First-principles data

| crystal | space group | system | functional | DOS near EF (about ±0.4 eV) [states/eV per atom] |
|---|---|---|---|---|
| PdPtGeSi | Pm | 1 + 1 superlattice | rSCAN | 0.247 |
| AgCuSn | I4/mmm | - | DFT-PBEsol | 0.332 |